First-principles data

gaseous SiCpCl3⁺, doublet, cation of: trichloro(cyclopentadienyl)silane
functional: ωB97X-D3(BJ)
stockholder (Hirshfeld) charge on Si: 0.38 e
sum of Hirshfeld atomic charges over the C5H5 ligand: 0.72 e
per-atom Cl Hirshfeld charge: -0.03 e
spin population (Hirshfeld) of the silicon atom: 0.01
Hirshfeld ρ_spin(Cp): 0.97
Hirshfeld spin population ρ_spin of each Cl: 0.00

4H-carborundum, fluorine–phosphorus defect pair (F_i–P_Si), lowest formation energy configuration for each q
functional: DD-r2SCAN
remark: not checked against measurements
lowest principal value of the force dipole tensor at defect charge q = 0 (positive when it dilates the crystal): 7.5 eV
median of the three elastic dipole tensor eigenvalues for the defect with charge 0 (positive when the crystal tends to expand): 9.1 eV
maximum eigenvalue of the elastic dipole tensor Pij for q = 0 (positive = expansive): 10.2 eV